Formula; Theory; Remark; Result
Pmmn RuB2(001) on R-3 BaSnF6(11-20); r2SCAN+rVV10 with HSE06 band edges; this method failed a lab check: a barrier's change between two metals on one substrate; "n-type Schottky barrier 0.33 eV; p-type Schottky barrier 7.43 eV"
CuGaS2(101) covered by Ta2Ni(101); r2SCAN+rVV10 with HSE06 band edges; this method failed a lab check: a barrier's change between two metals on one substrate; "n-type Schottky barrier 0.87 eV; p-type Schottky barrier 1.31 eV"
Ir(001) coating on CaWO4(112) (scheelite type); r2SCAN+rVV10 with HSE06 band edges; -; n-type Schottky barrier 1.96 eV
Pt3Sn(111) coating on La2O3(0001) (A-type sesquioxide type); r2SCAN+rVV10 with HSE06 band edges; -; n-type Schottky barrier 2.91 eV